Simulation summary

NbMo₃Se₈ in P6̄m2, on the lattice of NbMo3S8 by rev-vdW-DF2 (remark: doubtful) -> density of states within about 0.4 eV of the Fermi level 0.237 states/eV per atom